| Formula | Symmetry | Theory | Calculated energy band gap [eV] |
|---|---|---|---|
| monoclinic ThTe4 | P2_1/m, monoclinic | r2SCAN+rVV10 | 0.50 |